Calculated properties

Ga4AlAsSb4 (Cm) was studied in PW91 (remark: doubtful: it includes the strain energy of another functional's geometry), where its formation enthalpy equals -0.21 eV per atom.

Within GGA-PBE, Co4WTi (F-43m) (remark: doubtful: it includes the strain energy of another functional's geometry) is found to have a formation enthalpy of -0.09 eV per atom.

NbHf2Sc (Pmm2) was studied in GGA-PBE, where its formation enthalpy equals 0.09 eV per atom.

Within GGA-PBEsol, Ga6PAs3Sb2 (Cm) is found to have a formation enthalpy of -0.01 eV per atom.

Within GGA-PBE, Ru3PtIrSi5 (P4mm) is found to have a formation enthalpy of -0.46 eV per atom.

SnPbI4 (R-3m) was studied in r2SCAN+rVV10, where its formation enthalpy equals -0.90 eV per atom.

BiGaO4 (P3121) was studied in SevenNet-0 (machine-learned potential), where its formation enthalpy equals -1.05 eV per atom.

Within GGA-PBE, PbSi3C4 (P3m1) is found to have a formation enthalpy of 0.36 eV per atom.

Co7Mo3Ti3 (R3m) was studied in r2SCAN+rVV10, where its formation enthalpy equals -0.05 eV per atom.

ordered Si1.5Ge0.5C (P3m1) was studied in DFT-LDA (remark: doubtful: it includes the strain energy of another functional's geometry), where its formation enthalpy equals 0.18 eV per atom.

Within SevenNet-0 (machine-learned potential), Al2CuNi (P4/mmm) (remark: doubtful: it relaxed to a cell whose proportions differ from the given one's by over 8%) is found to have a formation enthalpy of -0.44 eV per atom.

Zn2GeTe3 (P3m1) was studied in DFT-LDA, where its formation enthalpy equals -0.17 eV per atom.

Within MACE-MPA-0 (machine-learned potential), Y2ZnO4 (R3m) is found to have a formation enthalpy of -2.95 eV per atom.

Rh3Pb2Se2 (R-3m) was studied in SCAN (remark: doubtful: it includes the strain energy of another functional's geometry), where its formation enthalpy equals -0.35 eV per atom.

Al8PAs7 (Pm) was studied in GGA-PBE, where its formation enthalpy equals -0.50 eV per atom.

WHfS3Te (P-6m2) was studied in DFT-LDA (remark: doubtful: it includes the strain energy of another functional's geometry), where its formation enthalpy equals -0.93 eV per atom.

NiAg11Sn3Sb (Pm) was studied in r2SCAN meta-GGA, where its formation enthalpy equals 0.05 eV per atom.

10H-zinc(II) sulfide was studied in PET-OMat-S (machine-learned potential), where its formation enthalpy equals -0.82 eV per atom. In experiments on ZnS (phase not stated), the formation enthalpy is -48.5 kcal/mol (298 K).

Within r2SCAN meta-GGA, NiFeH4 (Cmmm) is found to have a formation enthalpy of 0.13 eV per atom.

Y2Pd8GaAl (Cmmm) was studied in GGA-PBEsol, where its formation enthalpy equals -0.81 eV per atom.

Within GGA-PBEsol, BeHg2S2Se (I-4m2) is found to have a formation enthalpy of -0.38 eV per atom.

Within GGA-PBE, scandium orthoaluminate (Cm) is found to have a formation enthalpy of -3.16 eV per atom.

CsGeI2Br (C2) was studied in DFT-LDA (remark: doubtful: it includes the strain energy of another functional's geometry), where its formation enthalpy equals -1.16 eV per atom.

Within PBE+U, SnNiTlO4 (P-3m1) is found to have a formation enthalpy of -1.05 eV per atom.

Within PET-OMat-S (machine-learned potential), WTaN2 (P-6m2) is found to have a formation enthalpy of -0.69 eV per atom.

Within GGA-PBEsol, Ti3TaGe4Si4 (C2) is found to have a formation enthalpy of -0.55 eV per atom.

hafnium monosilicide (Cmmm) (starting from the Amm2 structure) was studied in MS2 (remark: doubtful: it includes the strain energy of another functional's geometry), where its formation enthalpy equals -0.38 eV per atom. When HfSi (Pnma) is measured, the formation enthalpy is -142 kJ/mol (298 K).

Zr2PbCGe2 (I-4m2) was studied in GGA-PBEsol, where its formation enthalpy equals 0.05 eV per atom.

Au3Be4In (R3) was studied in r2SCAN meta-GGA, where its formation enthalpy equals 0.01 eV per atom.

In3Ni2Sr (P6/mmm) was studied in GGA-PBE, where its formation enthalpy equals -0.23 eV per atom.

SnMgO2 (P4mm) was studied in vdW-DF2, where its formation enthalpy equals -2.10 eV per atom.

Within GGA-PBEsol, AuBO2 (P3m1) is found to have a formation enthalpy of -0.93 eV per atom.